| Crystal | Space group | System | Functional | Remark | Net spin moment of the cell [μB] | Largest spin moment on one atom [μB] |
|---|---|---|---|---|---|---|
| monoclinic AlGaO3 | Cm | neutral Ga vacancy (VGa) (6-fold site), 30 atoms per supercell | LDA | - | 3 | 0.291 |
| trigonal Sr2H3I | P-3m1 | neutral H vacancy (VH) (12-fold site), 24 atoms per supercell | LDA | doubtful: the moment doesn't fit the electron count, so bands are partly filled on this k-mesh | 0.778 | 0.019 |
| cubic PdRbCsCl6 | F-43m | neutral interstitial Cu (Cu_{i}), 36 atoms per supercell | r2SCAN | doubtful: the moment doesn't fit the electron count, so bands are partly filled on this k-mesh | 0.750 | 0.479 |
| 2H-MoS2 | P63/mmc | Sc substituting for Mo, under +0.75% of biaxial strain in the (0001) plane, 1 in 8 | PBE | doubtful | 0.114 | 0.025 |
| TiMoN2 | P3m1 | O substituting for N (site 2 of 4), 6.25% O | r2SCAN | doubtful | 2.673 | 0.461 |
| CaCH2O3Cl | C2/m | neutral Cl-on-Ca antisite, 32-atom cell | PBE+D3 | doubtful | 0.334 | 0.106 |
| monoclinic TiSiO4 | P2 | substitutional Cl impurity at the O site (ClO) (site 2 of 6), 1/24 substitution | r2SCAN | - | 1 | 0.278 |
| 2H-AlP | - | neutral Al vacancy (VAl), 36 atoms per supercell | AM05 | doubtful: the moment doesn't fit the electron count, so bands are partly filled on this k-mesh | 1.496 | 0.449 |